Computed values

Calculations on a Sr-on-Ba substitution (Sr(Ba)) in BaNb4O6 [P4/mmm] (1/4 substitution) with GGA-PBEsol yield a substitution energy of 0.32 eV.
With r2SCAN+D3(BJ), we obtain for an isolated sheet of Mo3S9SeW2 [Cm] (1-layer slab) (remark: doubtful) an electron affinity of 4.10 eV.
Calculations on the AlCu2FeO4(11-20) surface [P-3m1] (film thickness 5.6 Å) with GGA-PBEsol (remark: doubtful) yield an electron affinity of 4.51 eV.
With rMS-RPBEl, we obtain for the FeIrTi2(110) surface [Fm-3m] (film thickness 6.4 Å) (remark: doubtful) a work function of 4.30 eV.
With GGA-PBEsol, we obtain for Au substituting for Y (site 4 of 4) in Ba3Y4O9 [R3] (6.25% Au) a lattice constant a of 6.029 Å, a lattice constant c of 25.28 Å, a mean distance from the doped site to its 6 nearest neighbours of 2.212 Å and a change in volume per atom of -0.635 %.
Calculations on a neutral N interstitial in In2Ga3N5 [Cm] (30-atom cell) with WC yield a net spin moment of the cell of 1.04 μB and a largest spin moment on one atom of 0.457 μB.
Calculations on O5SrTiV [C2/c] with AM05 yield a density of states within about 0.4 eV of the Fermi level of 0.399 states/eV per atom, a spin polarisation near the Fermi level of 58.50 % and a largest spin moment on one atom of 0.677 μB.
Calculations on CrFeMo [Cmmm] with GGA-PBEsol yield a volume of 12.5 Å³/atom.
Calculations on Hf2NbS8Sn [P2/m] with r2SCAN+D3(BJ) yield a lattice constant a of 5.873 Å, a lattice constant b of 3.560 Å, a lattice constant c of 12.53 Å, a density of 5.233 g/cm³, a mean distance to the nearest neighbour of 2.507 Å and a β of the conventional cell of 90.01 °.
Calculations on the (100) surface of PtGeS [Pca21] (11.7 Å film) with r²SCAN yield an electron affinity of 4.96 eV.
Calculations on a Pt-on-Ni substitution (Pt(Ni)) in Co3Fe3Ni2 [R-3m] (dopant: Pt, 12.5%) with r²SCAN yield a density of states within about 0.4 eV of the Fermi level of 0.878 states/eV per atom, a spin polarisation near the Fermi level of -68.59 %, a net spin moment of the cell of 61.1 μB and a largest spin moment on one atom of 2.966 μB.
With r²SCAN, we obtain for the Al5HfRh2(100) surface [I4/mmm] (film thickness 6.1 Å) a work function of 4.54 eV.
With PET-OMAD-S (machine-learned potential), we obtain for a neutral W vacancy (site 3 of 3) in W7Mo5 [Cmmm] (24-atom cell, W-rich) a formation energy of 3.34 eV.
Calculations on TiNb2Mo5 [I4/mmm] with GGA-PBEsol (remark: doubtful) yield an energy of mixing from Ti3Mo5 and Nb3Mo5 in the Im-3m structure of -5.656 meV/atom.
Calculations on Al8Ca3La [R3m] with MACE-MPA-0 (machine-learned potential) yield an elastic constant C44 of 41.76 GPa and a Poisson's ratio (Hill average) of 0.218.
Calculations on NiAl5 [P4/mmm] with PBEsol+DMFT yield a largest lasting moment of a d shell in the paramagnet of 0.044 μB, a largest instantaneous moment of a d shell of 0.947 μB and a mass enhancement of the quasiparticles of 1.049.
With MS1, we obtain for the BaI4(100) surface [P-1] (film thickness 5.7 Å) a computed band gap of 2.09 eV.
With HSE, we obtain for O7P2Zr [Pnnm] a computed widest gap near the Fermi level of 6.113 eV and a computed gap between filled and empty levels of 6.113 eV.
Calculations on Ag4In8La [C2/m] with GGA-PBEsol yield a bulk modulus of 69 GPa.
With r2SCAN+rVV10, we obtain for the CoIn2Sc3(110) surface [P4/mmm] (film thickness 6.7 Å) a density of states within about 0.2 eV of the Fermi level of 0.682 states/eV per atom, a spin polarisation near the Fermi level of 9.35 % and a largest spin moment on one atom of 1.601 μB.
Calculations on a Ta-on-Zr substitution (Ta(Zr)) (next to 1 S and 5 Se) in Hf2S3Se5Zr2 [Pm] (1/4 substitution) with r2SCAN+D3(BJ) yield a lattice constant a of 6.374 Å, a lattice constant b of 3.680 Å, a lattice constant c of 12.18 Å, a mean distance from the doped site to its 6 nearest neighbours of 2.584 Å and a change in volume per atom of -2.183 %.
With HSEsol, we obtain for the (100) surface of Cs2AgAuCl2Br4 [I4/mmm] (7.5 Å film) a computed smallest direct gap of 2.417 eV.
With GGA-PBEsol, we obtain for Mg2Ni3O8 [C2/m] a volume of 9.7 Å³/atom.
Calculations on the (110) surface of cubic BAs [F-43m] (6.8 Å film) with DFT-LDA (remark: doubtful: it includes the strain energy of another functional's geometry) yield a surface energy of 1.82 J/m2.
Calculations on a neutral C interstitial (C(i)) in AuInPd2 [P4/mmm] (periodic cell with 32 atoms) with HISS yield a density of states within about 0.4 eV of the Fermi level of 0.264 states/eV per atom.
Calculations on a neutral Mn vacancy (site 1 of 2) in SrMnBi2 [C2] (32-atom cell, from the pure elements) with r²SCAN (remark: doubtful: it includes the strain energy of another functional's geometry) yield a formation energy of 0.75 eV.
Calculations on MgSbSe3 [R-3] with SCAN+rVV10 yield an onset of strong absorption (10 per μm) of 1.758 eV, a reflectance at 589 nm of 35.46 %, a refractive index at 589 nm of 3.561, an extinction coefficient at 589 nm of 1.125, a refractive index at 193 nm of 2.008 and an extinction coefficient at 193 nm of 1.905.
With N12, we obtain for Ti4V2PdAu [Pm] (remark: doubtful: it includes the strain energy of another functional's geometry) an energy of mixing from Ti2VAu and Ti2VPd in the Ama2 structure of 0.529 meV/atom.
With v2-sregTM, we obtain for the BaInSnZn2(100) surface [P4/nmm] (film thickness 9.3 Å) a work function of 3.56 eV.
With HSE12, we obtain for the O3Sr(100) surface [Aea2] (film thickness 8.8 Å) a computed band gap of 4.76 eV.
With HSE, we obtain for a Cs-on-K substitution (Cs(K)) (site 1 of 2) in Cu2K4PSb [Amm2] (1/16 substitution) a computed widest gap near the Fermi level of 1.746 eV and a computed gap between filled and empty levels of 1.746 eV.
With r2SCAN+D3(BJ), we obtain for In6SSe7 [R-3m] (middle pair) a density of states within about 0.4 eV of the Fermi level of 0.169 states/eV per atom and an interaction energy of the pair (negative for attraction) of -0.011 eV.